According to PET-OMat-S (machine-learned potential), L12 PdCo₃ has a G_VRH of 88.00 GPa, a VRH-averaged elastic modulus E of 224.7 GPa, an elastic modulus C11 of 238.7 GPa, an elastic modulus C12 of 132.5 GPa, an elastic modulus C44 of 123.5 GPa and a polycrystalline Poisson's ratio ν (Hill average) of 0.277.